trigonal SnIF [No. 156] by r2SCAN, static, by perturbation theory => static powder d_eff 31.93 pm/V, static SHG d_max (parallel polarizations) 63.12 pm/V